DFT results

compound & symmetry & system & measured & theory & remark & result \\
\hline
InGaO3 & R-3 & (0001) surface, 18.8 Å film & bulk InGaO3 (β-Ga2O3 type, C2/m): band gap = 3.3 eV (approximate) & GGA-PBEsol & - & calculated energy gap 1.7 eV \\
AlAsPdTi & Pmn21 & - & - & GGA-PBE & - & length of lattice vector a 3.588 Å; cell parameter along the b axis 5.824 Å; c-axis length 6.543 Å \\
AlO6ScY2 & R-3 & - & - & GGA-PBEsol & doubtful: it includes the strain energy of another functional's geometry & enthalpy of formation -3.5 eV/atom \\
ordered Sn0.5Ge0.5O2 (100) & Cmmm & 12.9 Å film & - & GGA-PBEsol & - & calculated energy gap 0.8 eV \\